formula & symmetry & case & theory & result \\
\hline
PbSr & Cmcm & - & SCAN & electronic DOS in a window of about ±0.2 eV centered on the Fermi energy 0.406 states/eV per atom; average band velocity magnitude at E$_{F}$ 5.063 10⁵ m/s \\
Au3Cu3Sn2 & P-6m2 & +1% biaxial strain in the (0001) plane & revPBE+SOC & electronic DOS in a window of about ±0.2 eV centered on the Fermi energy 0.278 states/eV per atom \\